Calculated properties

compound	space group	case	method	remark	²⁷Al CQ [MHz]	spin-up minus spin-down electron count in the atom's Voronoi cell [electrons]
theta-alumina	-	defect pair of F on the O site and F on the O site (F_O–F_O), charge -1, spin 1/2, on the O site with 3 Al at a mean 1.83 Å and the O site with 3 Al at a mean 1.79 Å, about C1 symmetry, nucleus: Al with 5 O at 1.88 to 2.04 Å, 2.86 Å from the atom with the most spin	DD-PBE0 on HSE06 geometries	-	-4.91	0.242
hexagonal lanthanum oxide	P3̄m1, No. 164	defect pair of Ge on the La site and Al on the La site (Ge_La–Al_La), charge 0, spin 1/2, about C1 symmetry, nucleus: Al with 4 O at 1.77 to 1.86 Å, part of the defect, 3.21 Å from the atom with the most spin	PBEsol on HSE06 geometries	this charge is never the stable one	10.5	0.005
wurtzite AlN	P63mc	Sc on Al's site next to a vacancy of N, charge -2, spin 1/2, about C1 symmetry, nucleus: Al with 3 N at 1.93 to 1.96 Å, 2.77 Å from the atom with the most spin	PBEsol on HSE06 geometries	-	-7.94	0.066
wurtzite GaN	P63mc	Al on Ga's site next to Ca on Ga's site, charge +1, spin 1, about C1 symmetry, nucleus: Al with 4 N at 1.85 to 1.91 Å, part of the defect, 4.0 Å from the atom with the most spin	PBEsol on HSE06 geometries	-	3.18	0.001